crystal, space group, theory, bulk elastic modulus [GPa]
cubic ScNiCuZn, "F-43m, #216", r²SCAN, 124
rhombohedral Ho6WO12, "R-3, #148", r²SCAN, 164
tetragonal AgCu2PS4, "I-42m, #121", r²SCAN, 78
orthorhombic BaAlSn3, "Cmcm, #63", r²SCAN, 46
monoclinic Ba5Cr3O13, "P21, #4", r2SCAN+U, 56
hexagonal PrRhSn, "P-62m, #189", r²SCAN, 105
orthorhombic Ba7Ca5, "Cmmm, #65", r²SCAN, 10
triclinic FeH2C8O8F12, "P-1, #2", r2SCAN+U+rVV10, 12
hexagonal Ta4GaC2S, "P-6m2, #187", r²SCAN, 209
tetragonal BaSr2CoO5, "I4/mcm, #140", r2SCAN+U, 87
orthorhombic V12FeSi3, "Pmmm, #47", r²SCAN, 197
tetragonal Sc2FePtC, "P4/mmm, #123", r²SCAN, 139